Calculations on MgScCuZn [P-43m] with DFT (r2SCAN) (remark: doubtful) yield an energy relative to the F-43m ordering of 53.33 meV per atom.
With RPA@r²SCAN, we obtain for MgScRhPt [P4₂/mmc] an energy relative to the F-43m ordering of 0.716 meV per atom.
Calculations on CsRbSnI₆ [P4/nmm] with LAK (remark: doubtful) yield an energy relative to the F-43m ordering of -0.591 meV per atom.
With optB88-vdW, we obtain for Sc6AlGaO [P4/nmm] (remark: doubtful: it includes the strain energy of another functional's geometry) an energy relative to the F-43m ordering of -0.160 meV per atom.
With RPA@PBEsol, we obtain for ZrRuCoGe [P4/nmm] (remark: doubtful: it includes the strain energy of another functional's geometry) an energy relative to the F-43m ordering of -49.74 meV per atom.
Calculations on SnSiO₄ [R3m] with OFR2 (remark: doubtful: the cells may differ in a second way, such as a distortion that only some of them made, so their differences needn't come from the stated change) yield an energy relative to the F-43m ordering of -35.27 meV per atom.
Calculations on AuSnSb [P4₂22] with hybrid DFT (HSE06) (remark: doubtful: it includes the strain energy of another functional's geometry) yield an energy relative to the F-43m ordering of 21.38 meV per atom.
With WC, we obtain for LiNbIrAl [P4₂22] (remark: doubtful: it includes the strain energy of another functional's geometry) an energy relative to the F-43m ordering of 358.9 meV per atom.
Calculations on NaBaCdSb [P4/nmm] with WC (remark: doubtful: it includes the strain energy of another functional's geometry) yield an energy relative to the F-43m ordering of 147.6 meV per atom.
Calculations on CaTiIrAl [P4/nmm] with optB88-vdW (remark: doubtful: it includes the strain energy of another functional's geometry) yield an energy relative to the F-43m ordering of 82.19 meV per atom.
With DFT (r2SCAN), we obtain for ZrPdCuIn [P4₂/mmc] (remark: doubtful) an energy relative to the F-43m ordering of 15.57 meV per atom.
With TPSSh, we obtain for NaSrHfNbO6 [P42/mmc] (remark: doubtful: it includes the strain energy of another functional's geometry) an energy relative to the F-43m ordering of 6.337 meV per atom.
Calculations on NaCaIrH₆ [P4/nmm] with DFT (LDA) yield an energy relative to the F-43m ordering of 7.948 meV per atom.
With DFT (LDA), we obtain for TaCoSi [P-42m] (remark: doubtful: it includes the strain energy of another functional's geometry) an energy relative to the F-43m ordering of 349.6 meV per atom.
With SevenNet-0 (machine-learned potential), we obtain for VMnFeGa [P4₂/mmc] an energy relative to the F-43m ordering of -4.612 meV per atom.
With hybrid DFT (HSE06), we obtain for ZrIrAs [P4₂/mmc] (remark: doubtful: it includes the strain energy of another functional's geometry) an energy relative to the F-43m ordering of 453.1 meV per atom.
With hybrid DFT (HSE06), we obtain for MgZrRuRh [P-43m] (remark: doubtful: it includes the strain energy of another functional's geometry) an energy relative to the F-43m ordering of 6.104 meV per atom.
With DFT (r2SCAN), we obtain for TaRuCoGa [P-42m] (remark: doubtful: it includes the strain energy of another functional's geometry) an energy relative to the F-43m ordering of -22.77 meV per atom.
With HISS, we obtain for TaIrGe [P-42m] (remark: doubtful: it includes the strain energy of another functional's geometry) an energy relative to the F-43m ordering of 274.6 meV per atom.
Calculations on VMnFeMg [P42/mmc] with DFT (LDA) (remark: doubtful: it includes the strain energy of another functional's geometry) yield an energy relative to the F-43m ordering of 21.68 meV per atom.
With HISS+SOC, we obtain for BaSrZrTaO₆ [P4₂/mmc] (remark: doubtful: it includes the strain energy of another functional's geometry) an energy relative to the F-43m ordering of -2.524 meV per atom.
Calculations on MoMnAs [P-43m] with DFT (LDA) (remark: doubtful: it includes the strain energy of another functional's geometry) yield an energy relative to the F-43m ordering of 248.3 meV per atom.
With MACE-MPA-0 (machine-learned potential), we obtain for ScNbMnFe [P4₂/mmc] an energy relative to the F-43m ordering of 35.26 meV per atom.
Calculations on PdAgZnAl [P-43m] with BEEF-vdW (remark: doubtful: it includes the strain energy of another functional's geometry) yield an energy relative to the F-43m ordering of -10.57 meV per atom.
With LAK, we obtain for HfRuRhIn [P42/mmc] (remark: doubtful: it includes the strain energy of another functional's geometry) an energy relative to the F-43m ordering of -3.143 meV per atom.
Calculations on KRbLiHgF₆ [P4₂/mmc] with r²SCAN-L (remark: doubtful: it includes the strain energy of another functional's geometry) yield an energy relative to the F-43m ordering of -0.996 meV per atom.
With DFT-PBEsol, we obtain for ThRhAs [P-42m] an energy relative to the F-43m ordering of 388.8 meV per atom.
With PET-OMat-S (machine-learned potential), we obtain for TiPtGe [P4/nmm] an energy relative to the F-43m ordering of 305.4 meV per atom.
With optB88-vdW, we obtain for TaTcIrAl [P4₂/mmc] (remark: doubtful: it includes the strain energy of another functional's geometry) an energy relative to the F-43m ordering of 55.80 meV per atom.
With RPA@r²SCAN, we obtain for AuZnAs [P4/nmm] an energy relative to the F-43m ordering of 78.17 meV per atom.
Calculations on LiZrPdAl [P4₂/mmc] with DFT (LDA) (remark: doubtful: it includes the strain energy of another functional's geometry) yield an energy relative to the F-43m ordering of 154.2 meV per atom.
With optB86b-vdW, we obtain for LiZrNiIn [P4/nmm] (remark: doubtful: it includes the strain energy of another functional's geometry) an energy relative to the F-43m ordering of 194.7 meV per atom.